r2SCAN on r2SCAN+rVV10 geometries run on clean m-HfO₂(-111), surface Hf atom (bonded to H and 6 O; 0.9 Å below the adsorbate-free surface's top heavy atom; one of 2 alike) beside intact adsorbed SiH4, 0.76 nm⁻² coverage (remark: at best metastable, as a reacted form is lower) finished: Bader charge of Hf (ground state) = 2.60 e, Bader charge of Hf (with the core hole, counting its charge) = 2.70 e, range of the initial-state Hf 4f7/2 shifts over the like atoms (highest less lowest) = 0.14 eV